Relaxed structures from a DFT study of Co substituting for Si at the coincidence interface of tetragonal WSi2(110) with Si-terminated 3C-SiC(111)

They can include metastable forms and reference structures, such as a clean host or a free molecule. Learned potentials proposed many of the starting structures, and made any amorphous part.

A periodic cell (C36CoSi83W24, net moment 1.6 μB), relaxed in r2SCAN with the first 30 atoms held:
144
Lattice="9.0288 0 0 4.4595 7.8506 0 -0.4558 -0.2653 24.1476" pbc="T T T"
Si -0.055 -0.036 20.827
Si 7.448 2.585 20.827
Si 1.467 2.605 20.884
Si 4.468 2.589 20.877
Si 2.936 5.221 20.877
Si 5.922 5.197 20.877
Si 2.953 -0.04 21.004
Si 5.972 -0.029 20.993
Si 8.93 5.203 21.004
C 8.975 1.719 21.373
C 4.418 4.322 21.438
C 2.96 1.753 21.627
C 5.986 1.76 21.574
C 7.391 4.273 21.568
C 10.493 4.323 21.627
C 5.844 6.931 21.568
C 8.92 6.942 21.581
C 11.993 6.951 21.574
Si 8.912 1.683 23.246
Si 4.374 4.296 23.319
Si 4.36 1.635 23.593
W 6.633 2.965 23.634
Si 11.082 5.598 23.593
W 4.332 6.918 23.634
Si 2.108 0.339 23.692
Si 6.671 0.378 23.738
W 2.113 2.98 23.669
Si 8.842 4.28 23.692
Si 6.616 5.601 23.697
W 8.863 6.909 23.809
Si 1.454 2.597 1.701
Si 5.957 2.608 1.73
Si 3.677 3.89 1.695
Si 8.196 3.871 1.75
Si 3.688 6.507 1.73
Si 5.892 7.83 1.749
W 3.709 1.28 1.804
W 8.226 1.283 1.813
W 5.932 5.203 1.784
W 10.452 5.208 1.804
Si 8.183 6.513 1.813
Si 10.442 7.828 1.812
Si 2.589 0.633 4.032
Si 7.113 0.636 4.038
Si 4.828 1.933 4.039
Si 9.344 1.934 4.045
W 2.566 3.244 4.046
W 7.078 3.244 4.041
Si 4.811 4.551 4.021
Si 9.335 4.555 4.032
Si 7.048 5.853 4.023
Si 11.572 5.859 4.039
W 4.795 7.168 4.04
W 9.312 7.171 4.061
Si 1.453 -0.025 6.31
Si 5.973 -0.028 6.329
W 3.706 1.275 6.299
W 8.223 1.282 6.302
Si 1.45 2.595 6.323
Si 5.95 2.608 6.333
Si 3.689 3.898 6.341
Si 8.202 3.892 6.31
W 5.947 5.212 6.259
W 10.446 5.208 6.299
Si 3.684 6.501 6.333
Si 8.194 6.52 6.314
W 7.101 3.221 8.535
Co 4.664 4.466 8.515
Si 7.01 5.831 8.499
W 4.785 7.2 8.535
Si 2.587 0.622 8.608
Si 7.088 0.622 8.629
Si 9.334 1.928 8.624
Si 4.813 1.971 8.62
W 2.519 3.217 8.623
Si 9.325 4.559 8.608
Si 11.597 5.828 8.619
W 9.306 7.167 8.573
W 5.901 5.186 10.593
Si 1.439 -0.062 10.82
W 3.69 1.245 10.843
W 8.204 1.271 10.793
Si 5.95 2.604 10.791
Si 3.672 3.888 10.826
Si 8.163 3.898 10.821
W 10.411 5.21 10.842
Si 3.68 6.504 10.791
Si 8.152 6.496 10.82
Si 5.964 -0.033 11.03
Si 1.42 2.578 11.085
Si 5.94 5.208 13.149
Si -0.073 0.017 13.263
Si 3.033 0.049 13.285
Si 4.396 2.507 13.259
Si 7.485 2.543 13.263
Si 2.829 5.199 13.259
Si 9.048 5.228 13.285
Si 5.978 -0.025 13.366
Si 1.458 2.599 13.456
C 4.411 4.318 13.818
C 7.476 4.336 13.847
C 5.941 6.974 13.847
C 5.956 1.728 13.948
C 11.951 6.941 13.948
C 8.973 1.718 14.021
C 8.943 6.956 13.992
C 2.944 1.723 14.084
C 10.459 4.324 14.084
Si 5.956 1.721 15.836
Si 4.429 4.328 15.756
Si 7.464 4.338 15.786
Si 11.945 6.944 15.836
Si 5.937 6.962 15.786
Si 2.959 1.719 15.923
Si 8.971 1.717 15.895
Si 10.463 4.339 15.923
Si 8.938 6.953 15.864
C 5.944 3.475 16.425
C 4.435 6.067 16.425
C 1.452 0.832 16.51
C 4.472 0.836 16.528
C 7.456 0.835 16.481
C 2.96 3.473 16.51
C 8.948 3.467 16.509
C 7.433 6.077 16.472
C 10.442 6.09 16.528
Si 5.944 3.466 18.325
Si 4.428 6.072 18.325
Si 1.454 0.838 18.383
Si 4.464 0.828 18.414
Si 7.457 0.835 18.361
Si 2.954 3.47 18.373
Si 8.954 3.466 18.383
Si 7.436 6.079 18.387
Si 10.431 6.088 18.414
C -0.058 -0.042 18.96
C 1.454 2.597 19.002
C 4.454 2.578 19.003
C 7.442 2.586 18.96
C 2.919 5.215 19.003
C 5.931 5.203 18.989
C 2.946 -0.03 19.073
C 5.977 -0.026 19.08
C 8.936 5.191 19.073

A slab (C36CoSi83W24, net moment 9.8 μB), relaxed in r2SCAN with the first 30 atoms held:
144
Lattice="9.0288 0 0 4.4595 7.8506 0 0 0 34.72" pbc="T T F"
Si 7.448 2.585 14.011
Si 13.433 7.814 14.011
Si 4.469 2.589 14.061
Si 10.497 2.604 14.068
Si 5.922 5.197 14.061
Si 11.966 5.221 14.061
Si 8.931 5.202 14.188
Si 7.412 7.81 14.188
Si 10.431 7.822 14.177
C 8.975 1.719 14.557
C 4.418 4.321 14.622
C 2.96 1.752 14.811
C 5.986 1.759 14.758
C 7.391 4.272 14.752
C 10.493 4.323 14.811
C 5.844 6.931 14.752
C 8.92 6.942 14.765
C 11.994 6.95 14.758
Si 8.912 1.682 16.43
Si 4.374 4.296 16.503
Si 4.36 1.635 16.777
W 6.633 2.964 16.818
Si 11.082 5.598 16.777
W 4.332 6.918 16.818
Si 2.108 0.339 16.876
Si 6.671 0.378 16.922
W 2.113 2.98 16.853
Si 8.843 4.28 16.876
Si 6.616 5.601 16.881
W 8.863 6.908 16.993
Si 4.46 2.591 6.5
Si 7.47 2.596 6.519
Si 10.482 2.596 6.517
Si 5.953 5.215 6.506
Si 8.957 5.214 6.513
Si 11.963 5.213 6.5
Si 7.436 7.828 6.513
Si 10.44 7.827 6.509
Si 13.454 7.827 6.519
C 2.962 1.72 7.138
C 5.965 1.719 7.133
C 8.978 1.721 7.138
C 4.445 4.337 7.112
C 7.456 4.34 7.141
C 10.465 4.34 7.138
C 5.935 6.954 7.141
C 8.941 6.954 7.144
C 11.948 6.952 7.133
Si 2.961 1.718 9.036
Si 5.96 1.715 9.031
Si 8.976 1.719 9.037
Si 4.443 4.336 9.01
Si 7.455 4.34 9.039
Si 10.463 4.341 9.036
Si 11.942 6.949 9.031
Si 5.934 6.952 9.039
Si 8.938 6.952 9.043
C 5.944 3.463 9.648
C 4.426 6.072 9.648
C 1.459 0.846 9.666
C 4.463 0.838 9.685
C 7.467 0.841 9.654
C 2.947 3.465 9.653
C 8.964 3.465 9.666
C 7.441 6.081 9.689
C 10.44 6.081 9.685
Si 7.463 0.839 11.543
Si 2.946 3.465 11.542
Si 5.946 3.46 11.534
Si 4.424 6.075 11.534
Si 1.458 0.847 11.559
Si 4.459 0.829 11.589
Si 8.964 3.464 11.559
Si 7.442 6.082 11.593
Si 10.431 6.082 11.589
C 7.45 2.586 12.139
C 13.436 7.815 12.139
C 4.448 2.577 12.179
C 10.484 2.597 12.177
C 5.932 5.203 12.176
C 11.945 5.209 12.178
C 10.436 7.824 12.243
C 8.94 5.188 12.251
C 7.405 7.826 12.251
Si 10.027 2.33 19.027
Si 3.221 3.624 19.025
W 3.253 1.012 19.135
W 7.768 1.016 19.143
Si 5.502 2.342 19.058
Si 7.74 3.604 19.079
W 5.478 4.938 19.119
W 9.995 4.942 19.135
Si 7.726 6.246 19.144
Si 12.261 6.241 19.058
Si 5.435 7.564 19.079
Si 9.983 7.56 19.142
Si 2.132 0.366 21.358
Si 6.658 0.369 21.36
Si 4.369 1.667 21.362
Si 8.889 1.668 21.367
W 2.11 2.977 21.375
W 6.621 2.978 21.38
Si 4.361 4.287 21.356
Si 8.879 4.287 21.358
Si 6.588 5.583 21.361
Si 11.115 5.588 21.362
W 4.339 6.899 21.38
W 8.853 6.902 21.402
W 3.252 1.015 23.635
W 7.769 1.016 23.637
Si 5.503 2.322 23.637
Si 10.02 2.326 23.639
Si 3.226 3.627 23.639
Si 7.746 3.628 23.638
W 5.481 4.939 23.64
W 9.997 4.939 23.635
Si 7.729 6.248 23.645
Si 12.245 6.251 23.637
Si 5.46 7.556 23.638
Si 9.977 7.556 23.649
Si 2.125 0.368 25.929
Si 6.655 0.367 25.932
Si 4.372 1.664 25.928
Si 8.901 1.675 25.939
W 2.105 2.974 25.884
W 6.617 2.979 25.879
Si 4.354 4.283 25.936
Si 8.878 4.278 25.929
Si 6.6 5.59 25.93
Si 11.115 5.592 25.928
W 4.338 6.895 25.879
W 8.861 6.907 25.895
W 3.223 1.018 28.057
W 7.825 1.048 28.065
W 5.472 4.934 28.061
W 9.985 4.912 28.057
Si 5.538 2.339 28.212
Si 3.157 3.586 28.247
Si 7.728 3.635 28.213
Si 7.746 6.257 28.202
Si 12.277 6.272 28.212
Si 5.458 7.537 28.213
Si 9.943 7.536 28.232
Co 9.992 2.309 28.348

A slab (C36CoSi83W24, net moment 10 μB), relaxed in r2SCAN with the first 30 atoms held:
144
Lattice="9.0288 0 0 4.4595 7.8506 0 0 0 34.72" pbc="T T F"
Si 7.448 2.585 14.011
Si 13.433 7.814 14.011
Si 4.469 2.589 14.061
Si 10.497 2.604 14.068
Si 5.922 5.197 14.061
Si 11.966 5.221 14.061
Si 8.931 5.202 14.188
Si 7.412 7.81 14.188
Si 10.431 7.822 14.177
C 8.975 1.719 14.557
C 4.418 4.321 14.622
C 2.96 1.752 14.811
C 5.986 1.759 14.758
C 7.391 4.272 14.752
C 10.493 4.323 14.811
C 5.844 6.931 14.752
C 8.92 6.942 14.765
C 11.994 6.95 14.758
Si 8.912 1.682 16.43
Si 4.374 4.296 16.503
Si 4.36 1.635 16.777
W 6.633 2.964 16.818
Si 11.082 5.598 16.777
W 4.332 6.918 16.818
Si 2.108 0.339 16.876
Si 6.671 0.378 16.922
W 2.113 2.98 16.853
Si 8.843 4.28 16.876
Si 6.616 5.601 16.881
W 8.863 6.908 16.993
Si 4.46 2.591 6.5
Si 7.47 2.596 6.519
Si 10.482 2.596 6.517
Si 5.953 5.215 6.506
Si 8.958 5.214 6.513
Si 11.963 5.213 6.5
Si 7.436 7.828 6.513
Si 10.441 7.827 6.509
Si 13.454 7.827 6.519
C 2.962 1.72 7.138
C 5.965 1.719 7.133
C 8.979 1.721 7.138
C 4.446 4.337 7.112
C 7.456 4.34 7.141
C 10.465 4.34 7.138
C 5.935 6.954 7.141
C 8.941 6.954 7.144
C 11.948 6.952 7.133
Si 2.961 1.718 9.036
Si 5.96 1.715 9.031
Si 8.976 1.719 9.037
Si 4.443 4.336 9.01
Si 7.455 4.34 9.039
Si 10.463 4.341 9.036
Si 11.943 6.949 9.031
Si 5.934 6.952 9.039
Si 8.938 6.952 9.043
C 5.945 3.463 9.648
C 4.426 6.072 9.648
C 1.459 0.846 9.667
C 4.463 0.838 9.685
C 7.467 0.841 9.654
C 2.947 3.465 9.653
C 8.964 3.465 9.667
C 7.442 6.081 9.689
C 10.44 6.081 9.685
Si 7.463 0.839 11.543
Si 2.947 3.465 11.542
Si 5.946 3.46 11.534
Si 4.424 6.075 11.534
Si 1.458 0.847 11.559
Si 4.46 0.829 11.589
Si 8.964 3.464 11.559
Si 7.442 6.081 11.593
Si 10.431 6.082 11.589
C 7.451 2.586 12.139
C 13.436 7.815 12.139
C 4.448 2.577 12.179
C 10.484 2.597 12.178
C 5.933 5.203 12.176
C 11.945 5.209 12.178
C 10.437 7.824 12.243
C 8.94 5.188 12.251
C 7.405 7.826 12.251
Si 10.026 2.33 19.029
Si 3.221 3.624 19.025
W 3.252 1.013 19.133
W 7.768 1.016 19.141
Si 5.502 2.342 19.058
Si 7.741 3.605 19.079
W 5.477 4.938 19.116
W 9.994 4.942 19.135
Si 7.725 6.246 19.145
Si 12.261 6.241 19.063
Si 5.434 7.563 19.079
Si 9.983 7.56 19.142
Si 2.127 0.362 21.359
Si 6.658 0.368 21.357
Si 4.369 1.666 21.357
Si 8.891 1.667 21.371
W 2.109 2.977 21.369
W 6.623 2.978 21.376
Si 4.36 4.287 21.352
Si 8.877 4.286 21.363
Si 6.589 5.586 21.363
Si 11.115 5.589 21.364
W 4.339 6.9 21.381
W 8.852 6.902 21.394
W 3.256 1.017 23.612
W 7.758 1.02 23.628
Si 5.504 2.325 23.636
Si 3.225 3.629 23.63
Si 7.744 3.629 23.638
W 5.479 4.926 23.627
W 9.996 4.938 23.637
Si 12.252 6.252 23.633
Si 9.976 7.552 23.641
Si 10.026 2.308 23.657
Si 7.718 6.262 23.664
Si 5.482 7.568 23.693
Si 6.642 0.367 25.924
Si 4.314 1.631 25.867
Si 8.922 1.635 25.926
W 2.1 3.008 25.88
W 6.611 2.968 25.893
Si 4.363 4.279 25.922
Si 8.863 4.279 25.925
Si 6.591 5.635 25.926
Si 11.123 5.594 25.918
W 4.329 6.895 25.893
W 8.877 6.876 25.881
Co 2.041 0.308 25.988
W 3.221 0.995 27.989
W 7.747 1.01 28.056
W 5.468 4.924 28.055
W 9.998 4.939 28.051
Si 5.524 2.336 28.191
Si 10.04 2.345 28.182
Si 3.181 3.593 28.209
Si 7.704 3.604 28.229
Si 7.762 6.258 28.182
Si 12.273 6.264 28.215
Si 5.425 7.533 28.191
Si 9.92 7.528 28.209

A slab (C36CoSi83W24, net moment 7.7 μB), relaxed in r2SCAN with the first 30 atoms held:
144
Lattice="9.0288 0 0 4.4595 7.8506 0 0 0 34.72" pbc="T T F"
Si 7.448 2.585 14.011
Si 13.433 7.814 14.011
Si 4.469 2.589 14.061
Si 10.497 2.604 14.068
Si 5.922 5.197 14.061
Si 11.966 5.221 14.061
Si 8.931 5.202 14.188
Si 7.412 7.81 14.188
Si 10.431 7.822 14.177
C 8.975 1.719 14.557
C 4.418 4.321 14.622
C 2.96 1.752 14.811
C 5.986 1.759 14.758
C 7.391 4.272 14.752
C 10.493 4.323 14.811
C 5.844 6.931 14.752
C 8.92 6.942 14.765
C 11.994 6.95 14.758
Si 8.912 1.682 16.43
Si 4.374 4.296 16.503
Si 4.36 1.635 16.777
W 6.633 2.964 16.818
Si 11.082 5.598 16.777
W 4.332 6.918 16.818
Si 2.108 0.339 16.876
Si 6.671 0.378 16.922
W 2.113 2.98 16.853
Si 8.843 4.28 16.876
Si 6.616 5.601 16.881
W 8.863 6.908 16.993
Co 2.937 1.704 5.012
Si 2.996 0.007 6.516
Si 1.489 2.596 6.517
Si 4.409 2.56 6.541
Si 7.474 2.6 6.508
Si 5.958 5.215 6.496
Si 8.961 5.214 6.511
Si 11.959 5.212 6.475
Si 10.439 7.823 6.486
Si 13.47 7.836 6.496
C 5.957 1.722 7.101
C 8.988 1.73 7.117
C 4.445 4.326 7.08
C 7.458 4.34 7.137
C 10.468 4.343 7.132
C 5.948 6.956 7.119
C 8.946 6.954 7.139
C 11.958 6.957 7.105
C 2.949 1.712 7.282
Si 5.954 1.715 9.022
Si 8.981 1.722 9.026
Si 4.441 4.33 9
Si 7.457 4.341 9.034
Si 10.467 4.34 9.033
Si 5.94 6.955 9.028
Si 8.94 6.954 9.04
Si 11.945 6.95 9.012
Si 2.956 1.714 9.102
C 7.467 0.843 9.636
C 5.944 3.462 9.639
C 4.428 6.071 9.629
C 1.447 0.839 9.686
C 4.47 0.834 9.704
C 2.948 3.473 9.673
C 8.966 3.466 9.662
C 7.443 6.082 9.684
C 10.445 6.083 9.676
Si 7.462 0.839 11.535
Si 5.945 3.459 11.53
Si 4.424 6.074 11.526
Si 1.452 0.843 11.568
Si 4.464 0.826 11.598
Si 2.947 3.471 11.552
Si 8.965 3.464 11.556
Si 7.442 6.082 11.59
Si 10.433 6.083 11.585
C 7.451 2.586 12.135
C 13.43 7.812 12.139
C 4.448 2.577 12.181
C 10.484 2.597 12.179
C 5.932 5.203 12.171
C 8.941 5.188 12.247
C 11.945 5.212 12.18
C 10.44 7.823 12.245
C 7.404 7.825 12.253
Si 10.026 2.33 19.028
Si 3.221 3.625 19.024
W 3.253 1.013 19.134
W 7.768 1.016 19.143
Si 5.502 2.343 19.059
Si 7.74 3.604 19.079
W 5.478 4.938 19.118
W 9.995 4.943 19.135
Si 7.726 6.247 19.143
Si 12.261 6.241 19.059
Si 5.435 7.564 19.079
Si 9.984 7.561 19.143
Si 2.132 0.366 21.361
Si 6.658 0.37 21.362
Si 4.368 1.668 21.365
Si 8.889 1.668 21.369
W 2.109 2.978 21.37
W 6.622 2.976 21.379
Si 4.359 4.287 21.355
Si 8.879 4.287 21.361
Si 6.59 5.585 21.36
Si 11.115 5.588 21.365
W 4.337 6.902 21.379
W 8.854 6.903 21.398
W 3.254 1.008 23.632
W 7.773 1.019 23.645
Si 5.501 2.323 23.638
Si 10.019 2.326 23.634
Si 3.224 3.626 23.645
Si 7.749 3.631 23.643
W 5.482 4.941 23.623
W 9.991 4.945 23.632
Si 7.731 6.249 23.645
Si 12.245 6.25 23.638
Si 5.463 7.558 23.643
Si 9.978 7.557 23.652
W 2.133 2.991 25.837
Si 6.658 0.37 25.945
Si 4.365 1.664 25.937
W 6.618 2.982 25.872
Si 4.351 4.282 25.907
Si 6.609 5.596 25.908
Si 11.11 5.588 25.937
W 4.34 6.896 25.872
W 8.855 6.903 25.887
Si 2.112 0.393 25.962
Si 8.905 1.677 25.967
Si 8.892 4.256 25.962
W 5.461 4.928 28.017
W 3.242 0.998 28.087
W 7.779 1.022 28.079
W 9.976 4.94 28.087
Si 5.513 2.365 28.193
Si 3.184 3.603 28.189
Si 7.678 3.646 28.226
Si 7.709 6.237 28.189
Si 12.287 6.239 28.193
Si 5.441 7.489 28.226
Si 9.956 7.544 28.183

A slab (C36CoSi83W24, net moment 5.7 μB), relaxed in r2SCAN with the first 30 atoms held:
144
Lattice="9.0288 0 0 4.4595 7.8506 0 0 0 34.72" pbc="T T F"
Si 7.448 2.585 14.011
Si 13.433 7.814 14.011
Si 4.469 2.589 14.061
Si 10.497 2.604 14.068
Si 5.922 5.197 14.061
Si 11.966 5.221 14.061
Si 8.931 5.202 14.188
Si 7.412 7.81 14.188
Si 10.431 7.822 14.177
C 8.975 1.719 14.557
C 4.418 4.321 14.622
C 2.96 1.752 14.811
C 5.986 1.759 14.758
C 7.391 4.272 14.752
C 10.493 4.323 14.811
C 5.844 6.931 14.752
C 8.92 6.942 14.765
C 11.994 6.95 14.758
Si 8.912 1.682 16.43
Si 4.374 4.296 16.503
Si 4.36 1.635 16.777
W 6.633 2.964 16.818
Si 11.082 5.598 16.777
W 4.332 6.918 16.818
Si 2.108 0.339 16.876
Si 6.671 0.378 16.922
W 2.113 2.98 16.853
Si 8.843 4.28 16.876
Si 6.616 5.601 16.881
W 8.863 6.908 16.993
Co 2.939 3.461 4.782
Si 7.472 2.614 6.481
Si 1.564 2.66 6.484
Si 4.35 2.656 6.464
Si 2.936 5.084 6.464
Si 5.935 5.204 6.547
Si 4.441 7.82 6.481
Si 10.428 7.82 6.471
Si 2.981 0.003 6.559
Si 8.982 5.205 6.559
C 5.928 1.742 7.016
C 9.018 1.744 7.024
C 11.95 6.909 7.016
C 7.459 4.341 7.135
C 5.937 6.955 7.135
C 8.944 6.956 7.143
C 2.964 1.705 7.239
C 4.463 4.347 7.213
C 10.454 4.349 7.239
Si 5.946 1.725 8.975
Si 8.993 1.729 8.982
Si 7.456 4.337 9.041
Si 11.943 6.932 8.976
Si 5.932 6.955 9.041
Si 8.943 6.955 9.048
Si 2.963 1.718 9.083
Si 4.446 4.337 9.056
Si 10.464 4.342 9.083
C 7.469 0.842 9.573
C 1.449 0.847 9.671
C 4.475 0.839 9.691
C 2.949 3.466 9.697
C 5.952 3.454 9.652
C 8.96 3.456 9.671
C 4.421 6.083 9.652
C 7.442 6.082 9.685
C 10.447 6.091 9.691
Si 7.463 0.839 11.509
Si 5.949 3.453 11.535
Si 4.419 6.081 11.535
Si 1.451 0.848 11.56
Si 4.467 0.83 11.591
Si 2.947 3.465 11.564
Si 8.961 3.457 11.56
Si 7.442 6.081 11.591
Si 10.435 6.088 11.591
C 7.451 2.578 12.135
C 13.429 7.819 12.135
C 4.451 2.575 12.186
C 10.482 2.596 12.184
C 5.931 5.202 12.172
C 8.941 5.187 12.246
C 11.945 5.212 12.186
C 7.405 7.827 12.246
C 10.443 7.828 12.239
Si 10.025 2.33 19.028
Si 3.221 3.624 19.024
W 3.253 1.012 19.134
W 7.767 1.016 19.143
Si 5.501 2.342 19.059
Si 7.739 3.604 19.079
W 5.478 4.938 19.118
W 9.994 4.942 19.134
Si 7.725 6.246 19.143
Si 12.261 6.24 19.059
Si 5.435 7.563 19.079
Si 9.983 7.56 19.143
Si 2.131 0.366 21.361
Si 6.657 0.369 21.362
Si 4.367 1.667 21.365
Si 8.888 1.667 21.369
W 2.108 2.977 21.37
W 6.621 2.976 21.379
Si 4.358 4.286 21.355
Si 8.878 4.286 21.361
Si 6.589 5.585 21.36
Si 11.114 5.587 21.365
W 4.336 6.901 21.379
W 8.852 6.902 21.398
W 3.252 1.007 23.632
W 7.771 1.018 23.645
Si 5.5 2.322 23.637
Si 10.018 2.325 23.634
Si 3.223 3.625 23.645
Si 7.748 3.63 23.643
W 5.481 4.94 23.623
W 9.99 4.944 23.632
Si 7.729 6.248 23.645
Si 12.243 6.248 23.637
Si 5.462 7.557 23.643
Si 9.976 7.556 23.652
W 2.131 2.99 25.837
Si 6.657 0.369 25.945
Si 4.364 1.663 25.937
W 6.617 2.98 25.872
Si 4.349 4.28 25.907
Si 6.607 5.595 25.908
Si 11.109 5.587 25.937
W 4.339 6.894 25.872
W 8.853 6.902 25.887
Si 2.11 0.392 25.962
Si 8.903 1.676 25.968
Si 8.891 4.255 25.962
W 5.46 4.927 28.017
W 3.242 0.995 28.087
W 7.777 1.02 28.08
W 9.975 4.94 28.087
Si 5.511 2.364 28.193
Si 3.182 3.601 28.188
Si 7.676 3.644 28.225
Si 7.707 6.235 28.189
Si 12.286 6.237 28.193
Si 5.439 7.488 28.225
Si 9.955 7.543 28.182
